DFT results

Task: estimate the hybrid DFT (HSE06) result for the (100) surface of ZrTa2WC4 in I-4m2 (11.2 Å film) (remark: doubtful: it includes the strain energy of another functional's geometry).
Answer: surface formation energy 1.5 J m-2

Q: What does DFT-PBEsol give for the (100) CaMnOS surface in No. 36 (t_film = 3.7 Å) (remark: not the ground state; doubtful: the cells may differ in a second way, such as a distortion that only some of them made, so their differences needn't come from the stated change)?
A: The surface formation energy is 0.8 J m-2.

Q: What does MACE-MPA-0 (machine-learned potential) give for the (0001) Ti2Pd2Sn surface in No. 166 (t_film = 9.5 Å)?
A: The surface formation energy is 1.4 J m-2.

Q: What does DFT-PBEsol give for the (010) BaSbAs surface in No. 11 (t_film = 6.4 Å)?
A: The surface formation energy is 0.6 J m-2.

Q: What does PET-MAD-S 1.6 (machine-learned potential) give for the (11-20) RbPdF6 surface in No. 166 (t_film = 11.6 Å)?
A: The surface formation energy is 0.1 J m-2.

Task: estimate the r2SCAN+rVV10 result for the (110) surface of Ru2PtNiAl4 in P4/mmm (8.5 Å film).
Answer: surface formation energy 2.3 J m-2

Task: estimate the HSEsol+SOC result for the (11-20) surface of Y2LuScO6 in P-6m2 (3.6 Å film) (remark: doubtful: it includes the strain energy of another functional's geometry).
Answer: surface formation energy 1.2 J m-2

Q: What does DFT-PBEsol give for the (101) surface of ZnAl2Se4 in I-42m (4.9 Å film)?
A: The surface formation energy is 0.4 J m-2.

Q: What does hybrid DFT (HSE06) give for the (110) ScV4Ru5 surface in No. 123 (t_film = 4.2 Å) (remark: doubtful: it includes the strain energy of another functional's geometry)?
A: The surface formation energy is 2.3 J m-2.

Task: estimate the DFT (r2SCAN) result for the (110) NaLiZnSe2 surface in No. 12 (t_film = 11.4 Å).
Answer: surface formation energy 0.5 J m-2

Task: estimate the GAM result for the (101) Ag4Cu surface in No. 129 (t_film = 11.3 Å) (remark: doubtful: it includes the strain energy of another functional's geometry).
Answer: surface formation energy 0.8 J m-2

Task: estimate the DFT-PBEsol result for the (100) surface of BaPdCuSb2 in P4/nmm (4.7 Å film).
Answer: surface formation energy 0.7 J m-2

Task: estimate the DFT-PBEsol result for the (101) Rb2ZrCl4Br2 surface in No. 87 (t_film = 17.9 Å).
Answer: surface formation energy 0.1 J m-2

Q: What does r2SCAN+D4 give for the (001) Sr3In2P4 surface in No. 58 (t_film = 8.6 Å)?
A: The surface formation energy is 0.9 J m-2.

Q: What does HSEsol+SOC give for the (010) lanthanum orthoniobate surface in No. 13 (t_film = 5.7 Å) (remark: doubtful: it includes the strain energy of another functional's geometry)?
A: The surface formation energy is 1.1 J m-2.

Task: estimate the optB86b-vdW result for the (100) AcHO2 surface in No. 4 (t_film = 17.0 Å) (remark: doubtful: it includes the strain energy of another functional's geometry).
Answer: surface formation energy 0.7 J m-2

Task: estimate the r2SCAN+SOC result for the (10-10) MgLaCu2 surface in No. 194 (t_film = 7.9 Å) (remark: doubtful: it includes the strain energy of another functional's geometry).
Answer: surface formation energy 1.2 J m-2

Q: What does r2SCAN+SOC give for the (100) surface of ThZn4 in I4/mmm (6.3 Å film)?
A: The surface formation energy is 1.5 J m-2.

Task: estimate the DFT (LDA) result for the (100) Ga6PAs5 surface in No. 5 (t_film = 11.9 Å) (remark: doubtful: it includes the strain energy of another functional's geometry).
Answer: surface formation energy 0.8 J m-2

Q: What does PET-OMAD-S (machine-learned potential) give for the (11-20) surface of VWTaC3 in P3m1 (9.2 Å film)?
A: The surface formation energy is 2.9 J m-2.

Q: What does r2SCAN+D4 give for the (11-20) CsBiSTe surface in No. 160 (t_film = 6.5 Å)?
A: The surface formation energy is 0.3 J m-2.

Task: estimate the optPBE-vdW result for the (010) surface of GeSi3C3Sn in Amm2 (17.2 Å film) (remark: doubtful: it includes the strain energy of another functional's geometry).
Answer: surface formation energy 1.4 J m-2

Task: estimate the optPBE-vdW result for the (101) Ba3Cu2O6 surface in No. 139 (t_film = 7.7 Å) (remark: doubtful: it includes the strain energy of another functional's geometry).
Answer: surface formation energy 0.7 J m-2

Task: estimate the hybrid DFT (HSE06) result for the (010) FrHPo surface in No. 38 (t_film = 9.4 Å).
Answer: surface formation energy 0.2 J m-2

Task: estimate the PET-OMat-S (machine-learned potential) result for the (11-20) BaNiGe2 surface in No. 166 (t_film = 8.1 Å).
Answer: surface formation energy 0.6 J m-2

Task: estimate the DFT-PBEsol result for the (110) Ta3W4Cr surface in No. 123 (t_film = 11.1 Å).
Answer: surface formation energy 3.2 J m-2

Q: What does MACE-MPA-0 (machine-learned potential) give for the (110) surface of MoMn2Ga in Fm-3m (6.2 Å film)?
A: The surface formation energy is 2.1 J m-2.

Q: What does LDA+U give for the (001) surface of CoS2Cl2 in C2/m (13.9 Å film) (remark: doubtful: it includes the strain energy of another functional's geometry)?
A: The surface formation energy is 0.6 J m-2.

Task: estimate the DFT (r2SCAN) result for the (11-20) surface of NiCu3 in P-6m2 (7.5 Å film) (remark: doubtful: it includes the strain energy of another functional's geometry).
Answer: surface formation energy 2.0 J m-2

Task: estimate the DFT (LDA) result for the (010) calcium carbonate-IIIb surface (t_film = 12.1 Å) (remark: doubtful: it includes the strain energy of another functional's geometry).
Answer: surface formation energy 0.6 J m-2
In experiments on CaCO3 (R-3c), the surface energy is 0.23 J/m² (single crystal, 298 K).

Task: estimate the MS1 result for the (110) Cs2AgRhF6 surface in No. 225 (t_film = 12.4 Å) (remark: doubtful: it includes the strain energy of another functional's geometry).
Answer: surface formation energy 0.4 J m-2

Task: estimate the EAM (force field) result for the (010) Fe2Pt2Pd5 surface in No. 12 (t_film = 5.7 Å).
Answer: surface formation energy 1.9 J m-2